Computed values

We ran r²SCAN+rVV10 shifted to the HSE06 gap on Fr2EuH4 (space group I4/mmm) and found that its n_∞ is 1.94, its ion-clamped dielectric constant is 3.78, its optical constant n at 589 nm is 1.87, its optical birefringence (λ → ∞) is 0.087, its optical birefringence at 589 nm is 0.305 and its absorption threshold for vertical transitions at α = 1 μm⁻¹ is 1.84 eV. We ran r²SCAN on Ca6Au5As (space group Immm) and found that its ħω_p is 3.73 eV, its rms band velocity at the Fermi level is 5.50 ×10⁵ m/s, its λ × ρ_0 is 21.1 ×10⁻¹⁶ Ω m², its plasma frequency along the direction where it is lowest is 2.84 eV, its ω_p,max is 4.35 eV and its product of resistivity and electron mean free path along the most favourable axis is 16.7 ×10⁻¹⁶ Ω m². When Au2BiSb (space group R-3m) is calculated with r²SCAN+rVV10, the hyperbolic bandwidth is 0.00 eV and the ⟨ε_2^inter⟩ (800–2500 nm) is 39. We ran HSE06 on NiVAsO6 (space group P-31c) and found that its maximum absolute site-projected moment within Ni spheres is 1.75 μB. We ran r²SCAN shifted to the HSE06 gap on Ca2MgCrN4 (space group Pmn21) and found that its refractive index along the a axis at 589 nm is 2.69, its index of refraction for b-polarized light (589 nm) is 2.60 and its refractive index along the c axis at 589 nm is 2.56. We ran r²SCAN on ScAuSn (space group P63mc) and found that its optical absorption per unit volume of a small spherical particle in water between 400 and 700 nm is 11 μm²/μm³ and its optical absorption per unit volume of a small spherical particle in water between 700 and 1350 nm is 2.9 μm²/μm³. We ran r²SCAN+rVV10 shifted to the HSE06 gap on C7H9CuIN (space group C2/c) and found that its theoretical optical absorption onset relative to E_g is 0.53 eV, its absorption threshold for vertical transitions at α = 10 μm⁻¹ is 4.06 eV, its α_dir(589 nm) is 0.00 per μm and its maximum theoretical PV efficiency for a 0.5-micrometer-thick absorber (direct absorption only) is 5.1 %. When Zr2MnRh (space group Fm-3m) is calculated with r²SCAN, the interband part of Im ε(ω) at a photon energy of 0.5 eV is 63, the interband part of Im ε(ω) at a photon energy of 0.75 eV is 37, the interband part of Im ε(ω) at a photon energy of 1 eV is 31, the interband part of Im ε(ω) at a photon energy of 1.25 eV is 29, the interband part of Im ε(ω) at a photon energy of 1.5 eV is 26 and the interband part of Im ε(ω) at a photon energy of 2 eV is 15.